Computed values

Within r2SCAN-L, SiNiGe (space group Pnma, No. 62) is found to have a DOS near E_F (about ±0.4 eV) of 0.332 states/eV per atom.
Within vdW-DF3-opt2, Sr₄PdCuZn₂ (space group P6̄m2, No. 187) is found to have a DOS near E_F (about ±0.4 eV) of 0.693 states/eV per atom.
Within r²SCAN, TiWCo₉Cu (space group R3m, No. 160) (+1.5% [11̄00] uniaxial strain, lateral dimensions fixed) (remark: doubtful) is found to have a DOS near E_F (about ±0.4 eV) of 0.819 states/eV per atom, a DOS spin polarization near E_F of -63.06 %, a maximum site-projected spin moment of 1.664 μB, an E(ε) − E(0) of 2.697 meV atom⁻¹ and a uniaxial tensile stress (negative in compression) of 4.815 GPa.
Within GAM, Ta₄CrFe₃ (space group I4/mmm, No. 139) is found to have a DOS near E_F (about ±0.4 eV) of 0.839 states/eV per atom, a DOS spin polarization near E_F of 30.25 % and a maximum site-projected spin moment of 1.487 μB.